AlSb grown at 520 °C (anion share 0.5) with Zn at a doping level of 10^17.9 cm⁻³ by VASP (PBEsol) (remark: in holes, at the solubility limit) => log10 of the doping limit per cm³ 20.06
CdTe grown at 1000 °C (anion share 0) with Li at a doping level of 10^20.7 cm⁻³ by our DFT code (r²SCAN) (remark: in holes, at the solubility limit) => log10 of the doping limit per cm³ 18.31
4H-SiC, doped with 10^17.7 cm⁻³ Al, grown at 1400 °C with anion share 0.5 by our DFT code (r²SCAN) (remark: in holes, at the solubility limit) => log10 of the doping limit per cm³ 18.92
4H-SiC with aluminum and tin doping concentrations of 10^19.6 and 10^17.2 cm^-3, respectively, grown at 1950 °C, an anion share of 0.5 and a hydrogen pressure of 10^−1 bar by VASP (PBEsol with hybrid band edges) (remark: hydrogen from H2 or its compound with the anion, whichever gives it the lower chemical potential; in holes, at the solubility limit) => log10 of the doping limit per cm³ 17.21